1. Y2O2(O2) (space group C2/m, no. 12): Boltzmann equation in the hybrid HSE06 share of the lattice thermal conductivity that is tunnelling between modes at 300 K by the Boltzmann equation in HSE06 1.16 %, ratio of the lattice thermal conductivity in HSE06 at 300 K in the best direction to that in the worst 1.18, lattice thermal conductivity in HSE06 at 300 K in the worst direction 15.11 W/(m K), mean width of the phonons, as a share of their frequency, in HSE06 at 300 K 1.2 %, mean lattice thermal conductivity at 300 K by the Boltzmann equation in HSE06 16.93 W/(m K)
2. Sr9Sn3N2 (space group P-3m1, no. 164): DFT-r2SCAN density 4.45 g/cm³, energy above competing phases -21 meV/atom, cohesive energy 3.33 eV/atom, states at Fermi level 0.49 per eV per atom